Calculated properties

According to MACE-MPA-0 (machine-learned potential), InBAsP in I212121 has an average volume per atom of 19.5 Å³/atom.

According to DFT-PBEsol, the (110) surface of TiSnSe4 in Imma (7.8 Å film) has a valence band maximum below the vacuum level of 5.72 eV.

At the DFT-r2SCAN level, a (110)-oriented chalcopyrite copper gallium diselenide surface (7.9 Å film) (remark: doubtful: it includes the strain energy of another functional's geometry) shows a surface energy γ of 0.43 J/m^2.

According to SevenNet-0+D3(BJ) (machine-learned potential), triclinic Cl7 F1 I3 Sb1 in P1, triclinic has a polycrystalline shear modulus in the Voigt-Reuss-Hill approximation of 3.70 GPa, a Young's modulus (Voigt–Reuss–Hill average) of 9.71 GPa, a maximum phonon frequency at Γ (simulation cell) of 558.2 1/cm, an energy of mixing ΔE_mix (reference states: SbI3Cl8 and SbI3F8, both in space group P-1) of -9.056 meV/atom and a ν (Hill average) of 0.315.

At the DFT-PBEsol level, a neutral vacancy on the selenium sublattice in cubic palladium diselenide (24-atom cell) shows a density of states within about 0.4 eV of the Fermi energy of 0.586 states/eV per atom.

At the PET-OMat-S (machine-learned potential) level, orthorhombic Hf1 Si4 Ti2 V1 in Pmmm, orthorhombic shows an average volume per atom of 15.0 Å³/atom.

According to DFT-PBE, a (11-20)-oriented rhombohedral Al1 As2 B1 surface in R3m, rhombohedral (9.3 Å film) has an average distance from each atom to its closest neighbor of 2.168 Å, a slab thickness between the outermost nuclei of 8.373 Å and a min. internuclear distance of 2.063 Å.

According to DFT (LDA), a free-standing 2D crystal of rhombohedral Bi1 Ge1 Sb1 Se4 in R3m, rhombohedral (2 layers) (remark: doubtful) has an electron work function of 5.84 eV.

At the DFT (LDA) level, a neutral vacancy on the selenium sublattice (next to 3 Sn) in trigonal Nb1 Se4 Sn1 in P-3m1, trigonal (24-atom cell) shows a density of states within about 0.4 eV of the Fermi energy of 0.418 states/eV per atom.

At the DFT-r2SCAN level, a (010)-oriented monoclinic Nb1 O5 V1 surface in Cm, monoclinic (7.4 Å film) shows a calculated band-gap energy of 2.24 eV.

At the LAK level, a sheet of ZrPtS2Se2 (remark: doubtful) shows a valence band maximum below the vacuum level of 6.08 eV.

At the DFT-PBEsol level, orthorhombic Al2 B2 P3 Sb1 in Fmm2, orthorhombic shows a calculated band-gap energy of 0.00 eV.

At the DFT-PBEsol level, the (001) surface plane of titanium dioxide(B) in C2/m, monoclinic (12.5 Å film) shows a surface energy γ of 0.56 J/m^2. As measured, TiO2 (rutile, P42/mnm) has a mean surface energy of 2.2 J/m² (calorimetry).

At the DFT-PBEsol level, MoP in P-6m2 shows a lattice constant a of 3.209 Å, a lattice parameter c of 3.172 Å, a density ρ of 7.450 g/cc, an average distance from each atom to its closest neighbor of 2.439 Å and a min. internuclear distance of 2.439 Å. In experiments on MoP (P-6m2), a = 3.23, c = 3.2 Å (WC type) and the density is 7.34 g/cm³ (hexagonal, 298 K).

At the DFT-PBE level, a (11-20)-oriented trigonal ordered Al0.5Ga0.5N surface in P3m1, trigonal (6.3 Å film) shows a valence band maximum below the vacuum level of 5.85 eV.

At the DFT-PBEsol level, silicon at the gallium position (site 2 of 4) in rhombohedral ordered Ga0.8Al0.2N in R3m, rhombohedral (1 in 16) shows a ΔE_sub of 0.15 eV.